First-principles data

[HSE06 hybrid DFT] NaMnF4 (space group C2/m): band gap by HSE06 = 4.11 eV
[HSE06 hybrid DFT] LiMgBN2 (space group I-4m2): band gap by HSE06 = 3.82 eV
[HSE06 hybrid DFT] EuMg(CO3)2 (space group R-3): band gap by HSE06 = 3.33 eV
[HSE06 hybrid DFT] LiV2F6 (space group P321): band gap by HSE06 = 1.23 eV